Within HSE06 on r2SCAN+rVV10 geometries, B3-type AlN with cation-site occupancies of 33.3% Mg and 16.7% V (stress-free, one quasi-random Al24Mg16V8N48 cell) (remark: not checked against measurements) is found to have a valence band offset relative to the wurtzite phase (anion-aligned) of 0.35 eV and an E_CBM − E_CBM(wurtzite), aligned at the anions of -0.33 eV.
rock salt AlN with Ca on 4.17% of the cation sites and Si on 4.17% of the cation sites (stress-free, one quasi-random Al44Ca2Si2N48 cell) was studied in HSE06 on r2SCAN+rVV10 geometries (remark: not checked against measurements), where its valence band offset relative to the wurtzite phase (anion-aligned) equals 0.51 eV and its E_CBM − E_CBM(wurtzite), aligned at the anions equals 0.67 eV.
sphalerite-structure Al0.83Sc0.17N:La (2.08 at.% of cations) (stress-free, one quasi-random Al39Sc8LaN48 cell) was studied in HSE06 on r2SCAN+rVV10 geometries (remark: not checked against measurements), where its valence band offset relative to the wurtzite phase (anion-aligned) equals 0.09 eV and its E_CBM − E_CBM(wurtzite), aligned at the anions equals -0.77 eV.
rock salt Al0.83Sc0.17N with Lu on 16.7% of the cation sites (stress-free, one quasi-random Al32Sc8Lu8N48 cell) was studied in HSE06 on r2SCAN+rVV10 geometries (remark: not checked against measurements), where its valence band offset relative to the wurtzite phase (anion-aligned) equals 1.21 eV and its E_CBM − E_CBM(wurtzite), aligned at the anions equals -1.06 eV.
Within HSE06 on r2SCAN+rVV10 geometries, rocksalt-structured AlN with substitutional In at a cation fraction of 8.33% (stress-free, one quasi-random Al44In4N48 cell) (remark: not checked against measurements) is found to have a valence band offset relative to the wurtzite phase (anion-aligned) of 0.52 eV and an E_CBM − E_CBM(wurtzite), aligned at the anions of 1.46 eV.
layered hexagonal (held flat) GaN with In on 4.17% of the cation sites (stress-free, one quasi-random Ga46In2N48 cell) was studied in HSE06 on r2SCAN+rVV10 geometries (remark: not checked against measurements), where its valence band offset relative to the wurtzite phase (anion-aligned) equals 0.45 eV and its E_CBM − E_CBM(wurtzite), aligned at the anions equals -0.01 eV.
rock salt AlN with Lu on 16.7% of the cation sites (stress-free, one quasi-random Al40Lu8N48 cell) was studied in HSE06 on r2SCAN+rVV10 geometries (remark: not checked against measurements), where its valence band offset relative to the wurtzite phase (anion-aligned) equals 1.34 eV and its E_CBM − E_CBM(wurtzite), aligned at the anions equals -0.27 eV.
Within HSE06 on r2SCAN+rVV10 geometries, layered hexagonal (held flat) GaN with In on 50% of the cation sites (stress-free, one quasi-random Ga24In24N48 cell) (remark: not checked against measurements) is found to have a valence band offset relative to the wurtzite phase (anion-aligned) of 0.06 eV and an E_CBM − E_CBM(wurtzite), aligned at the anions of 0.01 eV.